hydroxylated α-cristobalite SiO<sub>2</sub>(101) (single silanols, 4.9 OH/nm²), N atom (in C8H19N2OW; bonded to C and W; one of 2 alike) of the adsorbed product of the step O-W(NtBu)2(NMe2)* + H2O → O-W(NtBu)2(OH)* + HNMe2 (earlier: W(NtBu)2(NMe2)2 binds at O-H and loses NMe2 as HNMe2), θ = 0.61 nm⁻²
functional: r2SCAN+rVV10
remark: the product may have lower forms
bond distance R(N–C): 1.44 Å
bond distance R(N–W): 1.75 Å
height above the topmost non-hydrogen atom of the adsorbate-free surface: 2.2 Å

hydroxylated monoclinic HfO<sub>2</sub>(-111) surface (2.3 terminal OH/nm², 2.3 bridging OH/nm²), N atom (bonded to 2 C and Si, and to Hf of the surface) of intact adsorbed SiMe2(NMe2)2, θ = 0.76 nm⁻²
functional: r2SCAN+rVV10
bond distance R(N–C): 1.49 Å
bond distance R(N–Si): 1.81 Å
r(N_ads–Hf_surf): 2.63 Å
height above the topmost non-hydrogen atom of the adsorbate-free surface: 1.1 Å